DFT results

Crystal & Space group & System & Theory & Remark & Result \\
\hline
Li8TiSnO8 & Amm2 & - & r²SCAN & - & average volume per atom 10.1 A^3/atom \\
AlHfTaO6 & P42nm & on the lattice of AlGeTaO6 & HSE06 & - & calculated Eg^dir 4.488 eV \\
monoclinic NbPtS₂Se₂ & Pm & under an applied pressure of 1 GPa & GFN1-xTB (tight binding) & doubtful: it relaxed to a cell whose proportions differ from the given one's by over 8% & average volume per atom 16.7 A^3/atom \\
orthorhombic Mg₃RuPd₂InPb₂ & Amm2 & lattice fixed to that of Mg₃RuPd₂InGe₂ & rev-vdW-DF2 & - & calculated energy band gap 0.00 eV \\